Calculated properties

formula & functional & remark & substitutional As energy relative to the most stable As site there [eV] & energy of the As–vacancy pair on the Rh lattice sites above the As ground-state configuration there [eV] \\
\hline
diffusion of arsenic in bulk rhodium & RPBE & the same calculation in r2SCAN missed its lab check & 0.00 & 1.34 \\